Q: What does r2SCAN give for bismuth tantalate (Pnna)?
A: The electron effective mass along c is 0.85 m_e, the electron m* (∥ b) is 0.92 m_e and the electron effective mass along a is 2.6 m_e.

Task: estimate the r2SCAN result for Li2AgRuCl8 (P2/m).
Answer: electron mass 2° off the c-axis 2.0 m_e and electron m* (∥ b) 4.2 m_e

Q: What does r2SCAN+rVV10 give for CdIn2Br4 (Pbam)?
A: The electron effective mass along c is 0.25 m_e, the electron effective mass along a is 0.96 m_e and the electron m* (∥ b) is 4.2 m_e.

Task: estimate the r2SCAN+U result for Lu2Co(SO4)2(TeO3)2 (P-1).
Answer: effective electron mass at 4° to the a direction 5.0 m_e and electron effective mass along an axis tilted 11 degrees from [111] 47 m_e

Q: What does r2SCAN+U give for Ra2NiTe3O12 (R-3m)?
A: The electron mass m* in the basal (ab) plane is 0.40 m_e and the electron effective mass along c is 0.38 m_e.

Q: What does r2SCAN give for Na3SiH7 (C2/m)?
A: The electron effective mass along an axis tilted 14 degrees from [10−1] is 0.37 m_e, the electron m* (∥ b) is 0.43 m_e and the effective electron mass at 22° to the ab-plane normal is 0.79 m_e.

Task: estimate the r2SCAN+rVV10 result for dicesium trisulfide (Cmc21).
Answer: electron effective mass along a 0.37 m_e, electron effective mass along c 0.70 m_e and electron m* (∥ b) 3.0 m_e

Task: estimate the r2SCAN+rVV10 result for Ca2SnS4 (Pnma).
Answer: electron m* (∥ b) 0.67 m_e, electron effective mass along c 0.88 m_e and electron effective mass along a 6.2 m_e

Q: What does r2SCAN give for Nb2Rh2InBi (I-42d)?
A: The electron mass m* in the basal (ab) plane is 0.28 m_e and the electron effective mass along c is 0.52 m_e.

Task: estimate the r2SCAN+rVV10 result for C6H10O5 (C2).
Answer: electron effective mass along an axis tilted 14 degrees from [101] 6.0 m_e, electron m* (∥ b) 43 m_e and electron mass 31° off the c-axis 48 m_e

Q: What does r2SCAN give for BaHgBe2F8 (C2/m)?
A: The electron mass 2° off the c-axis is 1.8 m_e and the me* perpendicular to that axis is 1.0 m_e.

Task: estimate the r2SCAN+U result for CrHfVO6 (P42nm).
Answer: electron mass m* in the basal (ab) plane 1.7 m_e and electron effective mass along c 2.1 m_e

Q: What does r2SCAN+rVV10 give for Ca6Se5 (C2/m)?
A: The electron effective mass along an axis tilted 13 degrees from [10−1] is 0.57 m_e, the electron effective mass along an axis tilted 13 degrees from [101] is 0.59 m_e and the electron m* (∥ b) is 0.66 m_e.

Task: estimate the r2SCAN+rVV10 result for C15H13N5O2 (Pc).
Answer: electron m* (∥ b) 2.0 m_e and electron effective mass along a 8.2 m_e

Task: estimate the r2SCAN+rVV10 result for Na2CuPuCl8 (P-1).
Answer: effective electron mass at 13° to the ab-plane normal 35 m_e

Task: estimate the r2SCAN result for BaBPO5 (P3221).
Answer: electron mass m* in the basal (ab) plane 0.49 m_e and electron effective mass along c 0.52 m_e